DFT-LDA gives MgYCo$_{2}$Cu$_{2}$ (Imm2, #44) (remark: doubtful: it includes the strain energy of another functional's geometry) a formation energy of -0.15 eV per atom. r2SCAN-L gives CaLa$_{2}$As$_{2}$ (P4/mbm, #127) (remark: doubtful: it includes the strain energy of another functional's geometry) a formation energy of -1.38 eV per atom.